DFT results

- amorphous InGaZnO4, In atom (bonded to 6 O; 3.88 Å from the defect) at interstitial H (charge +1; as a hydroxyl; nearest metals Zn at 2.3 Å, In at 2.5 Å, Zn at 2.6 Å, Ga at 2.6 Å and Zn at 2.8 Å): LAK on r²SCAN geometries (remark: such values missed their lab check, which had only other elements; a learned potential made the glass) quadrupole coupling C_Q of ¹¹⁵In -180 MHz
- amorphous 4:1:1 indium-gallium-zinc oxide, In atom (bonded to 6 O at 2.05 to 2.64 Å), pristine structure from quench run 4: DFT (r2SCAN) (remark: such values missed their lab check, which had only other elements; a learned potential made the glass) quadrupole coupling C_Q of ¹¹⁵In 236 MHz, field-gradient asymmetry η 0.48